Ag2AlGaTe4 [Pc] was studied in r2SCAN meta-GGA, where its electron effective mass equals 0.11 electron masses. CH<sub>3</sub>Cl [No. 14] was studied in rVV10, where its electron effective mass equals 2.07 electron masses. Ba2HfSe4 [P21/m] (+1.12% shear strain between [100] and [010]) was studied in DFT (PBEsol), where its electron effective mass equals 0.63 electron masses. Within DFT (PBEsol), Ba<sub>2</sub>Sc<sub>2</sub>O<sub>5</sub> [No. 123] is found to have an electron effective mass of 0.70 electron masses. GeSi<sub>2</sub>O<sub>6</sub> [No. 21] (+0.8% (001) biaxial strain) was studied in mBJ, where its electron effective mass equals 0.66 electron masses. Within rMS-RPBEl, Kr [No. 229] is found to have an electron effective mass of 0.56 electron masses. In experiments on Kr (solid, Fm-3m), the electron mass is 0.5 m_e (from Wannier series of methyl iodide impurity, impurity absorption spectra). Os<sub>2</sub>Sb<sub>2</sub>TeS [No. 2] (-2.4% [010] uniaxial strain) was studied in DFT (PBEsol), where its electron effective mass equals 0.49 electron masses. C<sub>6</sub>H<sub>6</sub>In<sub>2</sub>F<sub>2</sub>O<sub>4</sub> [No. 2] (pressurized to 2 GPa) was studied in AK13, where its electron effective mass equals 1.45 electron masses. C<sub>16</sub>H<sub>20</sub>S<sub>2</sub> [No. 2] was studied in HSE06+D3(BJ) (remark: doubtful: the cell isn't fully relaxed), where its electron effective mass equals 2.82 electron masses. Within HSE06 hybrid DFT, rhombohedral In2LaNaI6 [R3, No. 146] (remark: doubtful: two programs disagree under PBEsol) is found to have an electron effective mass of 1.62 electron masses. Ga<sub>2</sub>Al<sub>2</sub>PAs<sub>3</sub> [No. 156] (under uniaxial strain of +2% in the [0001] direction, other dimensions fixed) was studied in r2SCAN meta-GGA (remark: doubtful), where its electron effective mass equals 0.33 electron masses. Na2BePbP2 [P3m1] was studied in r2SCAN meta-GGA, where its electron effective mass equals 0.43 electron masses. Fr<sub>3</sub>KBr<sub>4</sub> [No. 65] was studied in v2-sregTM, where its electron effective mass equals 0.37 electron masses. BaSrGa<sub>2</sub>F<sub>10</sub> [No. 5] was studied in DFT-LDA, where its electron effective mass equals 0.57 electron masses. PNbO<sub>4</sub> [No. 15] was studied in TASK, where its electron effective mass equals 0.90 electron masses. Within DFT (PBEsol), TiMnO4 [P21/c] (-2% biaxial strain in the (001) plane) (remark: doubtful) is found to have an electron effective mass of 0.62 electron masses. Ag<sub>2</sub>MgZrSeS<sub>3</sub> [No. 6] was studied in DFT (PBEsol), where its electron effective mass equals 0.50 electron masses. Within HSE06 hybrid DFT, Li<sub>2</sub>PbGeS<sub>3</sub>Se [No. 8] is found to have an electron effective mass of 0.38 electron masses. CdBe<sub>2</sub>HgTe<sub>4</sub> [No. 121] was studied in DFT (PBEsol), where its electron effective mass equals 0.26 electron masses. ThZrTiO<sub>6</sub> [No. 8] was studied in DFT (PBEsol) (remark: doubtful: two programs disagree under PBEsol), where its electron effective mass equals 2.72 electron masses. Within BLYP, LiScRhSb [F-43m] is found to have an electron effective mass of 0.42 electron masses. Cs<sub>2</sub>InH<sub>5</sub> [No. 123] (-1% [110] uniaxial strain) was studied in mTASK (remark: doubtful: the differences between the cells may be largely numerical noise or rounding), where its electron effective mass equals 0.58 electron masses. HgO [P3221] (-0.75% biaxial strain in the (10-10) plane) was studied in HSE06+D3, where its electron effective mass equals 1.23 electron masses. Ag<sub>3</sub>TlGa<sub>2</sub>S<sub>6</sub> [No. 82] was studied in DFT (PBEsol), where its electron effective mass equals 0.07 electron masses. Within DFT (PBEsol), Cd<sub>4</sub>Zn<sub>4</sub>Se<sub>7</sub>Te [No. 25] (+1.5% [001]/[100] shear strain) is found to have an electron effective mass of 0.06 electron masses. Within N12, Sc<sub>3</sub>CuSiSe<sub>7</sub> [No. 173] is found to have an electron effective mass of 0.59 electron masses. La<sub>2</sub>TaN<sub>3</sub>O [No. 71] was studied in HISS (remark: doubtful), where its electron effective mass equals 0.30 electron masses. anti-Ruddlesden–Popper Ca<sub>4</sub>Bi<sub>2</sub>O (under uniaxial strain of +1.5% in the [100] direction, other dimensions fixed) was studied in WC, where its electron effective mass equals 0.20 electron masses. Cs<sub>2</sub>TlCl<sub>5</sub> [No. 107] was studied in HSE06 hybrid DFT, where its electron effective mass equals 0.71 electron masses. Within DFT (PBEsol), CaInBr<sub>3</sub> [No. 62] is found to have an electron effective mass of 0.57 electron masses. C<sub>10</sub>H<sub>4</sub>Br<sub>2</sub>N<sub>4</sub>S<sub>4</sub> [No. 14] (pressurized to 1 GPa) was studied in HISS, where its electron effective mass equals 1.41 electron masses. Ga<sub>5</sub>NPAs<sub>3</sub> [No. 44] was studied in r2SCAN meta-GGA, where its electron effective mass equals 0.06 electron masses.